zinc-blende SZn, Ba substitutional on Zn by r²SCAN → nearest-neighbor Ba-S distance (charge state +2) 2.94 Å, Ba dopant offset from the lattice site at q = +2 1.03 Å, nearest-neighbor Ba-S distance (charge state 0) 2.78 Å, Ba dopant offset from the lattice site at q = 0 0.49 Å